The initial uptake of MoCl5 after the inhibitor butylphosphonic acid (100 Pa; a layer with a one-molecule gap in each cell wherever it stays) on TiN(111) bearing a full monolayer of O on the next N sites, one third of them capped with H, vs. amorphous SiO₂ at 4.1 OH/nm² (precursor supplied at 10 Pa) was studied in transition-state theory on rev-vdW-DF2//r²SCAN+rVV10 (no better than guessing on published processes) (remark: this method missed its lab check on sticking probabilities; first steps on ideal surfaces, not a film's selectivity; one patch of a glass that a learned potential made; the slab has a lower form; this approach missed its lab check on selectivity; uptake on oxidised TiN is rough), where its log10 of the uptake rate on oxidised TiN over that on SiO₂ at 250 °C equals 0.9, its log10 of the uptake rate on oxidised TiN over that on SiO₂ at 400 °C equals 1.0 and its log10 of the uptake rate on oxidised TiN over that on SiO₂ at 550 °C equals 1.0.